Calculated properties

The point defect Ta_Ca in CaIn2Bi2 (P63/mmc) (1 out of 6) was studied in HSE (remark: doubtful: the moment doesn't fit the electron count, so bands are partly filled on this k-mesh), where its calculated energy gap between occupied and unoccupied states equals 0.000 eV, its net magnetic moment of the simulation cell (spin only) equals 0.510 μB and its maximum site-projected spin moment equals 0.949 μB.